Calculated properties

Within HSE06 on r2SCAN geometries, an O atom (bonded to 3 Ga; 3.84 Å from the defect) at an O vacancy (charge 0; the missing O was bonded to 1 In and 2 Ga; nearest metals Ga at 1.5 Å, In at 1.8 Å, Ga at 2.3 Å, Ga at 3.2 Å and Ga at 3.4 Å) in amorphous In-Ga oxide (In:Ga = 1:5) (remark: such values missed their lab check; a learned potential made the glass) is found to have a C_Q (e²qQ/h) of ¹⁷O of 6.85 MHz.

gaseous SiMe3(OMe) (name: methoxytrimethylsilane) was studied in binary-encounter-Bethe (BEB) theory on G0W0 levels//ωB97X-D3(BJ) (remark: not checked against measurements), where its k<sub>ion</sub> (Maxwellian electrons, k<sub>BT</sub> = 2 eV) equals 2.8e-16 m³/s, its k<sub>ion</sub> (Maxwellian electrons, k<sub>BT</sub> = 3 eV) equals 2.7e-15 m³/s, its k<sub>ion</sub> (Maxwellian electrons, k<sub>BT</sub> = 5 eV) equals 2e-14 m³/s and its k<sub>ion</sub> (Maxwellian electrons, k<sub>BT</sub> = 10 eV) equals 1.2e-13 m³/s.

a short-circuited Ru(0001)/ZrO<sub>2</sub>(111)/Ru(0001) capacitor with a polar Pca2_1 film (6 cation planes thick, hcp Ru strained to fit the film, abrupt single-domain model, polarization counted from cubic fluorite, polarized from bottom to top, with one O vacancy just under cation plane 2 from the bottom (by its place in the cubic fluorite), on a site that is fourfold in the bulk, one per 46 Å², neutral cell, planes counted from the interface that the polarization points away from) was studied in r2SCAN+rVV10 (remark: not checked against measurements; the defect may be spread over several sites), where its layer-resolved density of states at E<sub>F</sub> for cation layer 1 equals 0.12 per eV per cation, its layer-resolved density of states at E<sub>F</sub> for cation layer 2 equals 0.0056 per eV per cation, its layer-resolved density of states at E<sub>F</sub> for cation layer 3 equals 0.00024 per eV per cation, its layer-resolved density of states at E<sub>F</sub> for cation layer 4 equals 0.00031 per eV per cation, its layer-resolved density of states at E<sub>F</sub> for cation layer 5 equals 0.0055 per eV per cation and its layer-resolved density of states at E<sub>F</sub> for cation layer 6 equals 0.11 per eV per cation.

N on O's site with added F near the interface of amorphous HfO2 on amorphous In2O3 (0.6 Å into the amorphous In2O3 from interface 1) was studied in HISS (remark: one site in one model; a metastable level in HSE06; the glass itself may hold the carrier; includes a wider rearrangement of the stack; its depth differs with its charge; the same calculation in HSE06 missed its lab check), where its (+2/+1) charge transition level above the VBM of amorphous In<sub>2</sub>O<sub>3</sub> equals 2.72 eV, its (+1/0) charge transition level above the VBM of amorphous In<sub>2</sub>O<sub>3</sub> equals 2.73 eV and its (0/-1) charge transition level above the VBM of amorphous In<sub>2</sub>O<sub>3</sub> equals 2.76 eV.

An O atom (neighbours Ga at 1.89 Å (which has 5 O), Zn at 2.07 Å (4 O), In at 2.13 Å (5 O); 2.5 Å from the defect) at interstitial H (charge -1; as H on metal; nearest metals In at 1.8 Å, Ga at 1.9 Å, Zn at 2.5 Å, Zn at 3.2 Å and In at 3.3 Å) in amorphous In-Ga-Zn-O (In:Ga:Zn = 2:1:3) was studied in r²SCAN (remark: not checked against measurements; a learned potential made the glass; usually not the lowest form at this charge; includes a lasting rearrangement of the glass; without the cell's charged background, about 0.2 eV higher per unit of positive charge; with the core hole its sign may differ), where its initial-state O 1s core-level shift (CLS) from the mean O binding energy in the defect-free film equals -0.60 eV and its O 1s binding energy shift without final-state effects, relative to the same atom in the absence of the defect equals -0.45 eV.

An N atom (bonded to 2 C and Hf, and to Ta of the surface; one of 2 alike) of intact adsorbed HfCp(NMe2)3 on uncovered (110) face of tantalum (adsorbed at a surface density of 0.81 × 10¹⁴ per cm²) was studied in PBEsol ΔSCF on r2SCAN+rVV10 geometries (remark: its lab check passed, but had no case like this; partly dissociated, with a bond stretched by over 18%), where its N 1s BE (vs. E<sub>F</sub>, one-point calibration to experiment) equals 398.88 eV.

Within r²SCAN, the Si-Zn pair (SiAl–ZnAl) in w-AlN (charge 0, atom: N with 1 Si at 1.73 Å, 2 Al at 1.89 to 1.90 Å and 1 Zn at 2.08 Å, 1.7 Å from the defect) is found to have a N Bader charge q (ground state) of -2.27 e and a change in N Bader charge relative to the perfect crystal of 0.14 e.

The reaction Si-O + CH3OH → Si-OCH3 + H-O of one molecule with one Si-O bond in amorphous phase of Zn<sub>2</sub>SiO<sub>4</sub> (at the TS of a bond of 1.62 Å taken as typical, attacked Si having 4 O neighbours, leaving O having 1 Si and 2 Zn neighbours at 120° and 141° from the bond) was studied in r2SCAN+rVV10 (remark: a learned potential made the glass; other bonds change too; leaves out any barrier to the bond's final parting), where its Bader atomic charge Q of the attacked silicon centre equals 3.23 e, its q<sub>Bader</sub>(leaving O) equals -1.50 e, its Bader effective charge of the O atom originating from the molecule equals -1.25 e and its Bader charge on the transferred H atom equals 0.68 e.

monolayer SnSSe on monolayer SnSe<sub>2</sub>, S-Sn-Se from the bottom, in the stacking halfway between AbC AcB and AbC BaC (stacking sequence read from the bottom up, capital letters denote anions, lattice-matched by strain) was studied in optB86b-vdW (remark: not checked against measurements), where its out-of-plane potential difference (top minus bottom, in vacuum) equals 225.6 mV.

Within rev-vdW-DF2, the band of the symmetric N-H stretch of weakly hydrogen-bonded NH2 bonded to two Hf (2 modes per cell) at the reacting site after the step N-H* + HfCl4 → N-HfCl3* + HCl on aminated monoclinic HfO<sub>2</sub>(001) covered with bridging NH<sub>2</sub> (3.8 per nm²) and bridging OH (3.8 per nm²) (in-plane cell area of 1.1 nm²) (remark: the product may have lower forms) is found to have a mean length of the bonds involved in the stretch of 1.026 Å.

Within HSE06 ΔSCF on r2SCAN+rVV10 geometries, a Cl atom (bonded to 3 Y of the surface) of reacted SiMe3Cl (split into C3H9Si (on O) and Cl (on Y)) on surface-hydroxylated bixbyite-structured Y<sub>2</sub>O<sub>3</sub>(111) bearing 3.1 bridge-bonded OH per nm² (adsorbed at a surface density of 0.52 × 10¹⁴ per cm²) (remark: its lab check passed, but had no case like this; other products may be lower) is found to have a Cl 2p3/2 core ionization energy (relative to the vacuum level of the surface with no adsorbate, calibrated using one experimental peak) of 202.23 eV.

Within harmonic transition-state theory on rev-vdW-DF2, the reaction iPr-dad* → CH3CH(CH3)NCHCHNC(CH3)CH3* + H* on Ni/Si-terminated NiSi(010) (axes b < a < c) (iPr-dad: 1,4-diisopropyl-1,4-diazabutadiene) (remark: this method missed its lab check on barriers) is found to have a lg(k<sub>fwd</sub>/s⁻¹) at 200 °C of 5.9, a lg(k<sub>fwd</sub>/s⁻¹) at 300 °C of 7.1, a lg(k<sub>fwd</sub>/s⁻¹) at 400 °C of 7.9, a log10(k<sub>rev</sub>/s⁻¹) at 300 °C, per site at unit coverages of 4.9 and a log10 of the reaction probability per gas-surface collision at 300 °C of 0.0.

a C vacancy near the interface of SiO2 on 4H-SiC(11-20) (0.8 Å into the 4H-SiC from interface 2, at a site bonded to 1 O + 3 Si) was studied in HSE (remark: one site in one model; one charge is only metastable; the defect moves or rebonds away from this site; includes a wider rearrangement of the stack; this method missed its lab check), where its E<sub>t</sub> − E<sub>v</sub> (0/-2), 4H-SiC equals 3.74 eV and its 0/-2 transition level below the CBM of 4H-SiC equals -0.61 eV.

The etch step (*O)2SiF2 + H2O(g) → (*O)SiF2(OH) + *OH (H2O breaking the Si-O back bond; once the site has reacted with 1 HF) on a-SiO<sub>2</sub> with a free-OH surface coverage of 1.4 groups/nm² (Si site with initial bond lengths Si-F 1.58, 1.58 Å and Si-O 1.59, 1.61 Å, breaking the 1.61 Å bond, 1.45 nm² cell) was studied in r2SCAN+rVV10 (remark: one patch of a glass that a learned potential made; one site of one small amorphous model; the surface is metastable, as it has a lower form), where its Si-O distance at the transition state (a bond that the reaction forms) equals 1.75 Å, its O-H distance at the transition state (a bond that the reaction forms) equals 1.23 Å, its oxygen–hydrogen separation in the transition state for the bond that breaks equals 1.19 Å, its silicon–oxygen separation in the transition state for the bond that breaks equals 1.89 Å and its TS imaginary frequency (lower bound) equals 1068 cm⁻¹.

An In atom (with a share of the trapped electrons; neighbours O at 2.16, 2.17, 2.24, 2.26 and 2.57 Å; nearest metal In at 2.80 Å; 1.91 Å from the defect) at an O vacancy with one H 2.3 Å away (charge -1; as H on metal; the missing O was bonded to 3 In and 1 Ga; the metals nearest to the vacant site are In at 1.9 Å, In at 1.9 Å, Ga at 2.1 Å, In at 2.6 Å and Ga at 3.6 Å) in InGaZnO<sub>4</sub> (amorphous) was studied in LAK ΔSCF on r2SCAN geometries (remark: not checked against measurements; a learned potential made the glass; it may ionize in a larger cell; metals trap two of the electrons, and in HSE06 such forms are almost never as stable as charge +1; without the cell's charged background, about 0.2 eV higher per unit of positive charge), where its In 3d core-level binding energy shift relative to the In average in the defect-free film equals -0.56 eV.

Within ωB97X-D3(BJ), the transition state of the gas-phase protolysis WH2Cl3 + H2 → WH3Cl2 + HCl (doublet path) is found to have an unsigned imaginary frequency ν<sub>i</sub> of 402 cm⁻¹, a W–H distance for the extra bond between the two reactants of 2.08 Å, a MBO(W–H) for the additional bond between reactants 1 and 2 of 0.17, a Hirshfeld fragment charge (first reactant) of -0.07 e and a spin density summed over the first reactant's atoms of 1.00.